{"compound": "a free-standing (010) film of 6 cation layers cut from monoclinic (P21/c) HfO2", "system": "with 2 NH3 taken up on each face per 26 Å² cell", "method": "one-shot HSE06 on r2SCAN+rVV10 orbitals and geometries", "remark": "not checked against measurements; sensitive to the arrangement of H", "shift in bulk-based ionization potential from the bare-slab value (averaged over both surfaces) [eV]": -3.55}
{"compound": "unsupported 6-cation-layer (010) slab cleaved from ferroelectric o-ZrO2 (Pca21)", "system": "polar along c, each face carrying 1 HCl per 27 Å² surface cell", "method": "one-shot HSE06 on r2SCAN+rVV10 orbitals and geometries", "remark": "not checked against measurements; sensitive to the arrangement of H", "shift in bulk-based ionization potential from the bare-slab value (averaged over both surfaces) [eV]": 0.63}